DFT results

Boltzmann equation in PET-OMat, on a structure that the potential relaxed and DFT didn't run on orthorhombic CuMgPt2O6 (Cmmm), temperature: 300 finished: mean lattice thermal conductivity κL at room temperature (BTE, machine learning potential) = 23.71 W/m·K, κL along the highest-κL direction (BTE, MLIP, 300 K) = 35.98 W/m·K, phonon thermal conductivity κph in the direction where it is lowest, from the Boltzmann equation with an ML potential at room temperature = 12.87 W/m·K, κph anisotropy ratio (max/min, 300 K, MLFF + BTE) = 2.80, orientation-averaged phonon thermal conductivity at room temperature excluding phonon-isotope scattering (BTE with MLIP force constants) = 24.02 W/m·K, average phonon linewidth-to-frequency ratio at room temperature from the Boltzmann transport equation with a machine-learned interatomic potential = 1.38 %
Boltzmann equation in PET-MAD, on a structure that the potential relaxed and DFT didn't run on tetragonal PdPtS2 (P42/m), temperature: 300 finished: mean lattice thermal conductivity κL at room temperature (BTE, machine learning potential) = 22.64 W/m·K, κL along the highest-κL direction (BTE, MLIP, 300 K) = 24.38 W/m·K, phonon thermal conductivity κph in the direction where it is lowest, from the Boltzmann equation with an ML potential at room temperature = 19.18 W/m·K, κph anisotropy ratio (max/min, 300 K, MLFF + BTE) = 1.27, orientation-averaged phonon thermal conductivity at room temperature excluding phonon-isotope scattering (BTE with MLIP force constants) = 24.55 W/m·K, average phonon linewidth-to-frequency ratio at room temperature from the Boltzmann transport equation with a machine-learned interatomic potential = 0.25 %
Boltzmann equation in PET-MAD, on a structure that the potential relaxed and DFT didn't run on triclinic Mg2Zr7O16 (P-1), temperature: 300 finished: mean lattice thermal conductivity κL at room temperature (BTE, machine learning potential) = 2.52 W/m·K, κL along the highest-κL direction (BTE, MLIP, 300 K) = 2.84 W/m·K, phonon thermal conductivity κph in the direction where it is lowest, from the Boltzmann equation with an ML potential at room temperature = 2.33 W/m·K, κph anisotropy ratio (max/min, 300 K, MLFF + BTE) = 1.22, orientation-averaged phonon thermal conductivity at room temperature excluding phonon-isotope scattering (BTE with MLIP force constants) = 2.53 W/m·K, average phonon linewidth-to-frequency ratio at room temperature from the Boltzmann transport equation with a machine-learned interatomic potential = 2.96 %
Boltzmann equation in PET-MAD, on a structure that the potential relaxed and DFT didn't run on CaZnO2 (Pnma), temperature: 300 finished: mean lattice thermal conductivity κL at room temperature (BTE, machine learning potential) = 3.97 W/m·K, κL along the highest-κL direction (BTE, MLIP, 300 K) = 5.65 W/m·K, phonon thermal conductivity κph in the direction where it is lowest, from the Boltzmann equation with an ML potential at room temperature = 2.92 W/m·K, κph anisotropy ratio (max/min, 300 K, MLFF + BTE) = 1.94, orientation-averaged phonon thermal conductivity at room temperature excluding phonon-isotope scattering (BTE with MLIP force constants) = 4.03 W/m·K, average phonon linewidth-to-frequency ratio at room temperature from the Boltzmann transport equation with a machine-learned interatomic potential = 3.63 %
Boltzmann equation in PET-MAD, on a structure that the potential relaxed and DFT didn't run on monoclinic AgCaWReO8 (P2/c), temperature: 300 finished: mean lattice thermal conductivity κL at room temperature (BTE, machine learning potential) = 0.97 W/m·K, κL along the highest-κL direction (BTE, MLIP, 300 K) = 1.20 W/m·K, phonon thermal conductivity κph in the direction where it is lowest, from the Boltzmann equation with an ML potential at room temperature = 0.75 W/m·K, κph anisotropy ratio (max/min, 300 K, MLFF + BTE) = 1.59, orientation-averaged phonon thermal conductivity at room temperature excluding phonon-isotope scattering (BTE with MLIP force constants) = 0.97 W/m·K, average phonon linewidth-to-frequency ratio at room temperature from the Boltzmann transport equation with a machine-learned interatomic potential = 5.30 %
Boltzmann equation in PET-MAD, on a structure that the potential relaxed and DFT didn't run on rhombohedral AlSiPN4 (R-3), temperature: 300, grain: 20 finished: mean lattice thermal conductivity κL at room temperature (BTE, machine learning potential) = 46.20 W/m·K, κL along the highest-κL direction (BTE, MLIP, 300 K) = 61.33 W/m·K, phonon thermal conductivity κph in the direction where it is lowest, from the Boltzmann equation with an ML potential at room temperature = 38.63 W/m·K, κph anisotropy ratio (max/min, 300 K, MLFF + BTE) = 1.59, orientation-averaged phonon thermal conductivity at room temperature excluding phonon-isotope scattering (BTE with MLIP force constants) = 46.36 W/m·K, average phonon linewidth-to-frequency ratio at room temperature from the Boltzmann transport equation with a machine-learned interatomic potential = 0.35 %
Boltzmann equation in PET-MAD, on a structure that the potential relaxed and DFT didn't run on tetragonal CuZn6GaS8 (P-42m), temperature: 300 finished: mean lattice thermal conductivity κL at room temperature (BTE, machine learning potential) = 15.98 W/m·K, κL along the highest-κL direction (BTE, MLIP, 300 K) = 16.19 W/m·K, phonon thermal conductivity κph in the direction where it is lowest, from the Boltzmann equation with an ML potential at room temperature = 15.87 W/m·K, κph anisotropy ratio (max/min, 300 K, MLFF + BTE) = 1.02, orientation-averaged phonon thermal conductivity at room temperature excluding phonon-isotope scattering (BTE with MLIP force constants) = 16.37 W/m·K, average phonon linewidth-to-frequency ratio at room temperature from the Boltzmann transport equation with a machine-learned interatomic potential = 2.09 %
Boltzmann equation in PET-MAD, on a structure that the potential relaxed and DFT didn't run on rhombohedral Mg2PtTiO6 (R3), temperature: 300 finished: mean lattice thermal conductivity κL at room temperature (BTE, machine learning potential) = 9.55 W/m·K, κL along the highest-κL direction (BTE, MLIP, 300 K) = 9.87 W/m·K, phonon thermal conductivity κph in the direction where it is lowest, from the Boltzmann equation with an ML potential at room temperature = 8.91 W/m·K, κph anisotropy ratio (max/min, 300 K, MLFF + BTE) = 1.11, orientation-averaged phonon thermal conductivity at room temperature excluding phonon-isotope scattering (BTE with MLIP force constants) = 9.61 W/m·K, average phonon linewidth-to-frequency ratio at room temperature from the Boltzmann transport equation with a machine-learned interatomic potential = 1.58 %
Boltzmann equation in PET-OMAD, on a structure that the potential relaxed and DFT didn't run on cubic Os2ZrSn (Fm-3m), temperature: 300 finished: mean lattice thermal conductivity κL at room temperature (BTE, machine learning potential) = 22.41 W/m·K, κL along the highest-κL direction (BTE, MLIP, 300 K) = 22.41 W/m·K, phonon thermal conductivity κph in the direction where it is lowest, from the Boltzmann equation with an ML potential at room temperature = 22.41 W/m·K, κph anisotropy ratio (max/min, 300 K, MLFF + BTE) = 1.00, orientation-averaged phonon thermal conductivity at room temperature excluding phonon-isotope scattering (BTE with MLIP force constants) = 24.16 W/m·K, average phonon linewidth-to-frequency ratio at room temperature from the Boltzmann transport equation with a machine-learned interatomic potential = 0.36 %
Boltzmann equation in PET-MAD, on a structure that the potential relaxed and DFT didn't run on rhombohedral Y4Rh3PtBiTe3 (R3m), temperature: 300 finished: mean lattice thermal conductivity κL at room temperature (BTE, machine learning potential) = 1.69 W/m·K, κL along the highest-κL direction (BTE, MLIP, 300 K) = 1.91 W/m·K, phonon thermal conductivity κph in the direction where it is lowest, from the Boltzmann equation with an ML potential at room temperature = 1.59 W/m·K, κph anisotropy ratio (max/min, 300 K, MLFF + BTE) = 1.21, orientation-averaged phonon thermal conductivity at room temperature excluding phonon-isotope scattering (BTE with MLIP force constants) = 1.70 W/m·K, average phonon linewidth-to-frequency ratio at room temperature from the Boltzmann transport equation with a machine-learned interatomic potential = 1.68 %
Boltzmann equation in PET-MAD, on a structure that the potential relaxed and DFT didn't run on orthorhombic Cs2Zn3Te4 (Ibam), temperature: 300 finished: mean lattice thermal conductivity κL at room temperature (BTE, machine learning potential) = 0.68 W/m·K, κL along the highest-κL direction (BTE, MLIP, 300 K) = 0.79 W/m·K, phonon thermal conductivity κph in the direction where it is lowest, from the Boltzmann equation with an ML potential at room temperature = 0.50 W/m·K, κph anisotropy ratio (max/min, 300 K, MLFF + BTE) = 1.59, orientation-averaged phonon thermal conductivity at room temperature excluding phonon-isotope scattering (BTE with MLIP force constants) = 0.69 W/m·K, average phonon linewidth-to-frequency ratio at room temperature from the Boltzmann transport equation with a machine-learned interatomic potential = 3.10 %
Boltzmann equation in PET-MAD, on a structure that the potential relaxed and DFT didn't run on tetragonal LiHg2GaSe4 (I-42m), temperature: 300 finished: mean lattice thermal conductivity κL at room temperature (BTE, machine learning potential) = 0.73 W/m·K, orientation-averaged phonon thermal conductivity at room temperature excluding phonon-isotope scattering (BTE with MLIP force constants) = 0.73 W/m·K, average phonon linewidth-to-frequency ratio at room temperature from the Boltzmann transport equation with a machine-learned interatomic potential = 6.55 %, proportion of lattice thermal conductivity due to interband phonon tunnelling at room temperature (Boltzmann transport, machine-learned interatomic potential) = 12.61 %, four-phonon scattering fraction for heat-carrying phonons at room temperature (BTE, MLIP) = 37.2 %, cutoff MFP giving half of the total lattice thermal conductivity at room temperature by the BTE with a machine-learned force field = 19.5 nm